Calculated properties

Crystal, Case, Method, Remark, Average low-frequency dielectric constant at constant strain, "Smallest principal static relative permittivity, strain-clamped", Middle eigenvalue of the static dielectric tensor at fixed strain, Greatest principal value of the static relative permittivity tensor at zero strain change
tetragonal (P42/nmc) ZrO2 with In on 6.25% of the cation sites and Nb on 6.25% of the cation sites, "stress-free, one quasi-random Zr28In2Nb2O64 cell", r2SCAN, the same calculation in r2SCAN+rVV10 missed its lab check, 70.3, 18.0, 92.7, 100.2